PBEsol predicts that an Ir atom occupying a Pt lattice site (next to 3 Co and 9 Pt) in Cu2Pt3Co (space group #156) (x_Ir = 8.33%) has a N(E) within ~0.4 eV of EF of 0.780 states/eV per atom, a spin polarization P close to the Fermi level of -28.24 %, a total spin moment per cell of 8.701 μB and a maximum site-projected spin moment of 1.864 μB.
PBE gives Se substituting for P in Al2NP (space group R-3m) (1 in 7) a N(E) within ~0.4 eV of EF of 0.205 states/eV per atom.
PBE gives C substituting for N in InTi2N (space group P63/mmc) (25% C) a N(E) within ~0.4 eV of EF of 0.502 states/eV per atom.
MS2 predicts that a neutral Ni vacancy in Sc2Ni2In (space group P4/mbm) (30-atom cell) (remark: doubtful: the average over energy may be far from the value at the Fermi level itself, and can even change the other way) has a N(E) within ~0.4 eV of EF of 0.693 states/eV per atom.
r2SCAN predicts that CoMo3B3 (space group #63) has a N(E) within ~0.4 eV of EF of 0.450 states/eV per atom.
r2SCAN predicts that FeS (space group P4/nmm) has a N(E) within ~0.4 eV of EF of 0.550 states/eV per atom.
PBE gives neutral antisite Sb on the Cu sublattice in CuSrSb (space group #194) (24-atom supercell) a N(E) within ~0.4 eV of EF of 0.185 states/eV per atom.
RPBE predicts that a neutral Cu vacancy (site 2 of 2) in Cu3Li (space group #69) (32-atom supercell at -0.5% (110) epitaxial strain) has a N(E) within ~0.4 eV of EF of 0.326 states/eV per atom.
PBEsol gives Hf3W3Sb2 (space group R32) a N(E) within ~0.4 eV of EF of 0.535 states/eV per atom.
PBEsol predicts that a Zr atom occupying a Hf lattice site in HfCaAs2 (space group #166) (-0.5% (0001) biaxial strain ({111} of the parent cubic lattice), 1 out of 7 replaced) has a N(E) within ~0.4 eV of EF of 0.183 states/eV per atom.
PBEsol predicts that a neutral native O interstitial in rutile-type RuO2 (24-atom supercell) has a N(E) within ~0.4 eV of EF of 0.626 states/eV per atom.
LDA gives Mo3VTe4S4 (space group #6) a N(E) within ~0.4 eV of EF of 0.411 states/eV per atom.